DFT results

Within HSE06, CoPt2Ni in P4/mmm is found to have an electronic density of states near the Fermi level (within about 0.2 eV) of 0.427 states/eV per atom, a spin polarisation near the Fermi level of -54.58 % and a maximum atom-resolved spin moment of 2.439 μB.

Ta₃Sn intermetallic in Pm-3n (ε_biax = -1.2% in the (001) plane) was studied in r2SCAN+SOC, where its electronic density of states near the Fermi level (within about 0.2 eV) equals 1.078 states/eV per atom, its energy relative to the unstrained structure equals 5.040 meV atom⁻¹ and its mean biaxial stress (tension positive) equals -4.042 GPa.

the tin silicide SnSi₂ in I4₁/amd (keeping the GeSi₂ lattice) was studied in PBEsol, where its electronic density of states near the Fermi level (within about 0.2 eV) equals 0.057 states/eV per atom.

Within AM05, MgSc₂Pd₃ intermetallic in P4/mmm (uniaxially strained by +3.6% along [110]) (remark: doubtful) is found to have an electronic density of states near the Fermi level (within about 0.2 eV) of 0.508 states/eV per atom.

BaLaZn2Si2 in P-3m1 (+2% biaxial strain in the (0001) plane, other dimensions held) was studied in HSE06, where its electronic density of states near the Fermi level (within about 0.2 eV) equals 0.478 states/eV per atom, its energy relative to the unstrained structure equals 9.943 meV atom⁻¹ and its mean biaxial stress (tension positive) equals 3.012 GPa.

C49 TiSi2 in Cmcm (-2% biaxial strain in the (100) plane) was studied in PBEsol, where its electronic density of states near the Fermi level (within about 0.2 eV) equals 0.262 states/eV per atom, its energy relative to the unstrained structure equals 9.610 meV atom⁻¹ and its mean biaxial stress (tension positive) equals -5.714 GPa.

the rhodium nickel phosphide RhNiP in F-43m was studied in SOGGA, where its electronic density of states near the Fermi level (within about 0.2 eV) equals 0.513 states/eV per atom, its ⟨vF⟩ equals 4.616 10⁵ m/s, its G_Hill equals 71.88 GPa, its Young's modulus (Voigt–Reuss–Hill average) equals 195.9 GPa, its elastic modulus C11 equals 347.8 GPa and its elastic modulus C12 equals 183.1 GPa.

PtCd₂ intermetallic in Cmcm was studied in PBEsol, where its electronic density of states near the Fermi level (within about 0.2 eV) equals 0.332 states/eV per atom, its G_Hill equals 33.77 GPa, its Young's modulus (Voigt–Reuss–Hill average) equals 93.08 GPa, its ħω_p (directional average) equals 7.018 eV, its direction-averaged ρλ equals 10.35 10⁻¹⁶ Ω m² and its Voigt-Reuss-Hill Poisson ratio ν_VRH equals 0.378.

Al₅As₃N₂ in Cm was studied in r2SCAN+D3(BJ)+SOC, where its electronic density of states near the Fermi level (within about 0.2 eV) equals 0.020 states/eV per atom.

Rh₂CuIn₃ intermetallic in Cmmm was studied in HISS, where its electronic density of states near the Fermi level (within about 0.2 eV) equals 0.285 states/eV per atom.

Ni₃Ga intermetallic in Pm-3m was studied in mBEEF, where its electronic density of states near the Fermi level (within about 0.2 eV) equals 0.488 states/eV per atom, its ⟨vF⟩ equals 3.253 10⁵ m/s, its spin polarisation near the Fermi level equals -55.85 % and its maximum atom-resolved spin moment equals 0.378 μB.

Within r2SCAN+SOC, CHf₂N₂Ti in I4mm (keeping the TiNb₂CN₂ lattice) is found to have an electronic density of states near the Fermi level (within about 0.2 eV) of 0.284 states/eV per atom.

the titanium iridium silicide Ti₂IrSi₂ in Immm was studied in TM, where its electronic density of states near the Fermi level (within about 0.2 eV) equals 0.781 states/eV per atom.

the ruthenium iridium silicide Ru₂IrSi₃ in P4/mmm was studied in HSE06, where its electronic density of states near the Fermi level (within about 0.2 eV) equals 0.312 states/eV per atom.

Within HSE06, the barium silver arsenide BaAg₂As₂ in I4/mmm is found to have an electronic density of states near the Fermi level (within about 0.2 eV) of 0.238 states/eV per atom.

Within r²SCAN, Zr3BN in R32 is found to have an electronic density of states near the Fermi level (within about 0.2 eV) of 0.585 states/eV per atom.